Simulation summary

Task: estimate the DFT (r2SCAN) result for Sn2Pb3Se2Te3 (space group No. 12) (remark: doubtful).
Answer: CBM effective mass 0.14 m₀

Task: estimate the hybrid DFT (HSE06) result for silver antimony sulfide (AgSbS2) (space group No. 62).
Answer: CBM effective mass 0.37 m₀

Q: What does HSE06+D3(BJ) give for Hf3TiS3Se5 (space group Pm) (remark: doubtful)?
A: The CBM effective mass is 0.57 m₀.

Q: What does vdW-DF-cx give for MgAsP (space group No. 33)?
A: The CBM effective mass is 0.48 m₀.

Q: What does HSE03 give for CuLaCaTe3 (space group No. 11)?
A: The CBM effective mass is 0.40 m₀.

Q: What does DFT (PBEsol) give for SnMgGe2O6 (space group No. 146)?
A: The CBM effective mass is 0.33 m₀.

Task: estimate the GAM result for Ca2SrTe3 (space group No. 164).
Answer: CBM effective mass 0.37 m₀

Q: What does DFT (PBEsol) give for Ga5Sc7Ge6O30 (space group No. 1)?
A: The CBM effective mass is 0.41 m₀.

Task: estimate the HISS result for ordered CaAl0.5Ga0.5AsO (space group No. 8).
Answer: CBM effective mass 0.28 m₀

Q: What does DFT (PBEsol) give for Nb2Pb3O8 (space group No. 166)?
A: The CBM effective mass is 1.43 m₀.

Q: What does DFT (r2SCAN) give for ordered Cd0.25Hg0.5Zn0.25S (space group No. 156)?
A: The CBM effective mass is 0.08 m₀.

Task: estimate the optPBE-vdW result for Cu2ScYO4 (space group No. 164).
Answer: CBM effective mass 1.01 m₀

Task: estimate the DFT (PBEsol) result for ordered InAl0.5Ga0.5Se3 (space group No. 1).
Answer: CBM effective mass 0.13 m₀

Task: estimate the HLE16 result for HfSi2C3 (space group No. 44).
Answer: CBM effective mass 0.40 m₀

Task: estimate the HISS result for HgTl2SiTe4 (space group No. 121).
Answer: CBM effective mass 0.17 m₀

Q: What does rVV10 give for a free-standing 2D crystal of beta-tellurium monoiodide (space group No. 12) (2 layers thick)?
A: The CBM effective mass is 0.33 m₀.

Task: estimate the DFT (r2SCAN) result for K2H2SSe (space group P-1).
Answer: CBM effective mass 0.40 m₀

Task: estimate the hybrid DFT (HSE06) result for Sr5O4 (space group No. 87) (remark: doubtful).
Answer: CBM effective mass 0.69 m₀

Task: estimate the MVS result for AlB2P2As (space group I-4m2) (remark: doubtful).
Answer: CBM effective mass 0.34 m₀

Q: What does HSEsol give for RbCaH3 (space group Pm-3m)?
A: The CBM effective mass is 0.47 m₀.

Task: estimate the rVV10 result for ordered GaTe0.25Se0.25S0.5 (space group No. 6).
Answer: CBM effective mass 0.12 m₀

Q: What does SCAN give for ordered Ga0.25Al0.75Sb0.5As0.5 (space group No. 38) (remark: doubtful)?
A: The CBM effective mass is 0.09 m₀.

Q: What does r2SCAN+rVV10 give for Ga6P5Sb (space group No. 8) (remark: doubtful)?
A: The CBM effective mass is 0.27 m₀.

Task: estimate the DFT (r2SCAN) result for MgCd3Sn2O8 (space group Pm).
Answer: CBM effective mass 0.22 m₀

Q: What does optB88-vdW give for a free-standing 2D crystal of BiInS (space group No. 12) (number of layers: 1)?
A: The CBM effective mass is 0.22 m₀.

Task: estimate the DFT (r2SCAN) result for IrCuS2 (space group No. 11).
Answer: CBM effective mass 0.37 m₀

Task: estimate the HISS result for ZnBi2F8 (space group C2/m).
Answer: CBM effective mass 1.09 m₀

Q: What does DFT (PBEsol) give for La2ScInO6 (space group P21/c)?
A: The CBM effective mass is 0.59 m₀.

Task: estimate the SCAN+rVV10 result for ordered W0.5Mo0.5S1.5Se0.5 (space group No. 12).
Answer: CBM effective mass 0.55 m₀

Task: estimate the TASK result for H3OBr (space group R3m).
Answer: CBM effective mass 0.45 m₀

Q: What does hybrid DFT (HSE06) give for ZnHg3Se4 (space group Cm)?
A: The CBM effective mass is 0.03 m₀.

Task: estimate the TASK result for FrNaS (space group Cmcm).
Answer: CBM effective mass 0.34 m₀